First-principles data

With PBE, we obtain for Sn (tin) (space group Pm-3m, No. 221) (remark: doubtful) a D(E) averaged from about 0.2 eV below to about 0.2 eV above E_F of 0.597 states/eV per atom.
With PBEsol, we obtain for Cr₃TaCN₃ (space group P3m1, No. 156) (+0.8% uniaxial strain along [0001]) a D(E) averaged from about 0.2 eV below to about 0.2 eV above E_F of 0.413 states/eV per atom, a strain-induced change in total energy of 1.230 meV/atom and an axial stress under uniaxial loading (tensile positive) of 5.704 GPa.
With PBE, we obtain for Au (space group Im-3m) a D(E) averaged from about 0.2 eV below to about 0.2 eV above E_F of 0.291 states/eV per atom, a mean carrier speed at the Fermi energy of 13.75 10⁵ m/s, an elastic stiffness constant C11 of 131.3 GPa, an elastic stiffness constant C12 of 140.9 GPa and an elastic stiffness constant C44 of 55.22 GPa.
Calculations on NiCuAl₃ (space group P3m1, No. 156) (+1.2% shear strain between [1-100] and [0001]) with PBEsol yield a D(E) averaged from about 0.2 eV below to about 0.2 eV above E_F of 0.199 states/eV per atom, a strain-induced change in total energy of 0.530 meV/atom and a shear stress τ of 1.029 GPa.
With optB88-vdW, we obtain for Au₂In (space group P6₃/mmc, No. 194) a D(E) averaged from about 0.2 eV below to about 0.2 eV above E_F of 0.304 states/eV per atom.
With PBE, we obtain for La2CdSiO6 (space group P4/mmm) (remark: doubtful) a D(E) averaged from about 0.2 eV below to about 0.2 eV above E_F of 0.077 states/eV per atom.
With WC, we obtain for TiAl₂ (space group Cmmm, No. 65) a D(E) averaged from about 0.2 eV below to about 0.2 eV above E_F of 0.441 states/eV per atom.
Calculations on LaAu (space group Cmcm, No. 63) (+1% biaxial strain in the (001) plane, other dimensions held) with r2SCAN yield a D(E) averaged from about 0.2 eV below to about 0.2 eV above E_F of 0.707 states/eV per atom, a mean carrier speed at the Fermi energy of 4.641 10⁵ m/s, a strain-induced change in total energy of 2.542 meV/atom and an avg. in-plane stress (+ = tension) of 1.396 GPa.
Calculations on CdHg₃SeTe₃ (space group P4/mmm, No. 123) with PBE yield a D(E) averaged from about 0.2 eV below to about 0.2 eV above E_F of 0.506 states/eV per atom.
With PW91, we obtain for MoSiC2 (space group P63mc) a D(E) averaged from about 0.2 eV below to about 0.2 eV above E_F of 0.356 states/eV per atom.
Calculations on PbHgS2 (space group R-3m) (on the lattice of CdHgS2) with PBEsol yield a D(E) averaged from about 0.2 eV below to about 0.2 eV above E_F of 0.213 states/eV per atom and a mean carrier speed at the Fermi energy of 6.086 10⁵ m/s.
Calculations on NbV₂MoS₆ (space group R3, No. 146) with PBEsol yield a D(E) averaged from about 0.2 eV below to about 0.2 eV above E_F of 0.689 states/eV per atom.